crystal, case, functional, remark, core-level Zn 2p binding-energy shift (relative to its element's mean in the defect-free film) [eV]
amorphous InGaZnO4, "Zn atom (with a share of the trapped electrons; neighbours O at 2.03, 2.04 and 2.13 Å; nearest metal Ga at 2.56 Å; 1.8 Å from the defect) at an O vacancy (charge 0; the missing O was bonded to 1 In, 1 Ga and 1 Zn; nearest metals Ga at 1.7 Å, Zn at 1.8 Å, In at 2.4 Å, Zn at 3.2 Å and In at 3.4 Å)", r2SCAN ΔSCF, not checked against measurements; a learned potential made the glass, -0.14